## Y2CuNi3Ge4 (space group P-4m2), neutral Vac_Ge defect (site 2 of 3), 30-atom cell
SOGGA11 results
D(E) averaged from about 0.4 eV below to about 0.4 eV above E_F: 0.529 states/eV per atom

## SrRu2GeAs (space group I4mm), Au substituting for Ru, 1 in 10
DFT-HSE06 results
substitution energy E_sub: 0.72 eV

## Sc6O5 (space group C2/m), neutral Vac_Sc defect (site 1 of 2), 33-atom cell, O-rich
DFT-PBEsol results
defect formation enthalpy ΔH_f: -4.05 eV

## VOF (space group Pnma)
DFT-HSE06 results
lattice parameter a: 7.087 angstrom
unit cell dimension b: 3.238 angstrom
c lattice constant: 5.152 angstrom

## B4P2AsSb (space group Cm)
PET-MAD-S 1.6 (machine-learned potential) results
average volume per atom: 13.6 Å^3/atom

## Sc4Ni2GaGe4 (space group C2/m), (110) surface, 3.8 Å film
DFT-HSE06 results
calculated electronic band gap: 0.00 eV

## ScTi2N2 (space group Immm)
MS1 results
D(E) averaged from about 0.2 eV below to about 0.2 eV above E_F: 0.492 states/eV per atom

## Mg5LaAg4 (space group P4/mmm), (101) slab, 9.7 Å film
OFR2 results
D(E) averaged from about 0.2 eV below to about 0.2 eV above E_F: 0.555 states/eV per atom

## Pt5Au (space group P4/mmm), (110) slab, 7.9 Å film
DFT-PBEsol results
workfunction: 5.71 eV

## Cu2HfAs2 (space group P-3m1), Si_As defect, 1 in 18
DFT-HSE06 results
substitution energy E_sub: 0.74 eV

## CaNbBi2O8 (space group Cmmm), (010) slab, 3.6 Å film
r²SCAN+D3(BJ)-ATM results
D(E) averaged from about 0.2 eV below to about 0.2 eV above E_F: 0.526 states/eV per atom

## CdZn2S3 (space group Imm2), (100) slab, 9.7 Å film
PET-MAD-S 1.6 (machine-learned potential) results
surface energy σ: 0.49 J/m²

## Co2Ag2Cu3 (space group Cm), Au_Ag defect (next to 4 Ag, 5 Co and 3 Cu), 1 in 10
DFT-PBEsol results
lattice parameter a: 8.562 angstrom
unit cell dimension b: 2.642 angstrom
c lattice constant: 7.892 angstrom
mean distance between the dopant and its 12 nearest neighbours: 2.666 angstrom
ΔV_atom/V_atom: 0.146 %

## VCl3 (space group R-3), sheet, 1 layer
vdW-DF2 results
D(E) averaged from about 0.2 eV below to about 0.2 eV above E_F: 0.996 states/eV per atom
spin polarization near the Fermi level: 100 %
largest on-site spin moment: 1.878 μ_B

## Fe3Co4 (space group R-3m)
r²SCAN+rVV10 results
D(E) averaged from about 0.4 eV below to about 0.4 eV above E_F: 0.465 states/eV per atom
spin polarization near the Fermi level: -48.03 %
largest on-site spin moment: 3.053 μ_B

## CaZrP (space group P4/nmm)
rVV10 results
D(E) averaged from about 0.2 eV below to about 0.2 eV above E_F: 0.331 states/eV per atom